{"formula": "VTaO4", "sg": "I-4m2", "case": "(110)-plane biaxial strain: -1%", "xc": "PBEsol", "calculated band-gap energy [eV]": 0.00}
{"formula": "ordered Zr0.5Hf0.5O2", "sg": "I-4m2", "xc": "MACE-MPA-0 (machine-learned potential)", "mean atomic volume [A^3/atom]": 14.6}
{"formula": "Ta4CN3", "sg": "R-3m", "case": "external pressure of 5 GPa", "xc": "CHGNet 0.3.0 (machine-learned potential)", "mean atomic volume [A^3/atom]": 10.8}
{"formula": "epsilon-TiH2", "sg": "I4/mmm", "xc": "PBEsol", "Θ_D (elastic) [K]": 459.4}
{"formula": "BSb", "case": "2D sheet", "xc": "PBEsol0", "electron affinity [eV]": 3.99}
{"formula": "Mn2ZnTe3", "sg": "P-3m1", "case": "uniaxial [0001] strain of -1.5%", "xc": "LDA", "net spin moment [Bohr magnetons per atom]": 1.23}
{"formula": "VSi", "sg": "Amm2", "xc": "PBE", "mean atomic volume [A^3/atom]": 13.2}
{"formula": "In2AlAs3", "sg": "I-4m2", "case": "-1% uniaxial strain along [110]", "xc": "MACE-MPA-0 (machine-learned potential)", "mean atomic volume [A^3/atom]": 27.3}
{"formula": "Mo3VS8", "sg": "P-6m2", "case": "(0001)-plane biaxial strain: -4.5%", "xc": "PBE+D3(BJ)", "mean atomic volume [A^3/atom]": 15.8}
{"formula": "ScMn2AlC", "sg": "P4/mmm", "case": "spins alternating (100) planes", "xc": "PBEsol", "mean atomic volume [A^3/atom]": 12.6}
{"formula": "Ca2H2ClBr", "sg": "P4mm", "case": "(001)-plane biaxial strain: -3%", "xc": "optB88-vdW", "mean atomic volume [A^3/atom]": 17.8}
{"formula": "Cu2Ti3TeP6O24", "sg": "R3", "case": "-1.5% biaxial strain in the (0001) plane", "xc": "r2SCAN", "strain energy per atom [meV/atom]": 2.861, "mean in-plane stress (negative in compression) [GPa]": -2.282}
{"formula": "Ta5Cr3Al2C6", "sg": "P3m1", "case": "(0001)-plane biaxial strain: +3%", "xc": "PBE", "remark": "doubtful", "DOS within ~0.4 eV of E_F [states/eV per atom]": 0.464, "degree of spin polarisation around E_F [%]": 31.60, "largest atomic spin magnetic moment [μB]": 1.883, "strain energy per atom [meV/atom]": 23.97}
{"formula": "BeZn3Te4", "sg": "Pm", "xc": "MACE-MPA-0 (machine-learned potential)", "total energy with respect to the Cm configuration with 42% unlike-atom pairs [meV/atom]": 5.749}
{"formula": "ordered HgTe0.75Se0.25", "sg": "P-43m", "xc": "PBE", "remark": "doubtful", "longitudinal sound speed in the polycrystalline material [km/s]": 2.588, "v_t (polycrystal) [km/s]": 1.188, "Θ_D (elastic) [K]": 121.5}
{"formula": "ordered Si0.25Ge0.75", "sg": "P-6m2", "case": "+2% strain along [1-100], no Poisson relaxation", "xc": "Tersoff (force field)", "remark": "without LO-TO splitting", "highest Γ-point phonon frequency [cm-1]": 490}